First-principles data

Crystal, Space group, Method, Magnetic moment [μ_B/atom]
Ca₂Cu₂HfS₅, "C2/m, monoclinic", r2SCAN+rVV10, 0.00
Ag₂HgSnTeS₃, "Cm, monoclinic", r²SCAN, 0.00
AgNb2Te4, C2/m, r2SCAN+rVV10, 0.00
Cs₂Cd₃Te₄, "Ibam, orthorhombic", r2SCAN+rVV10, 0.00
Sr₃Ga₄O₉, "P1̄, triclinic", HSE06, 0.00
Al₂GeTe, "I4̄2d, tetragonal", HSE06, 0.00
Fe₂Rh₅Ge, "Pbam, orthorhombic", r²SCAN, 1.25
HfTaAlC, "P6₃mc, hexagonal", r²SCAN, 0.00
CaNb₂O₆, "P2₁/c, monoclinic", r²SCAN, 0.00
Cs₂Mg₃SnP₄, "Cm, monoclinic", r2SCAN+rVV10, 0.00
CuSbS₃, "R3̄, rhombohedral", r2SCAN+rVV10, 0.00
La₃Sn₇, "Cmmm, orthorhombic", r²SCAN, 0.00
MgZnSnO₄, "Imma, orthorhombic", r2SCANh, 0.00
Hf2TiN3, I4/mmm, r²SCAN, 0.00
ThMn₂Si₂, "I4/mmm, tetragonal", r²SCAN, 0.00
CsRb(SH)₂, "I4/m, tetragonal", r2SCAN+rVV10, 0.00